Computed values

Formula; Space group; Case; Theory; Mean outward shift of the defect site's first shell of neighbours [Å]; Largest shift of a host atom [Å]
MgCd5Te6; P2, monoclinic; neutral magnesium-on-cadmium antisite defect (site 1 of 3), 24-atom host supercell; DFT (r2SCAN); -0.035; 0.039
NiVO4; C2/c, monoclinic; neutral vacant oxygen site (3-fold site), 36-atom host supercell; DFT (PBEsol); -0.171; 2.760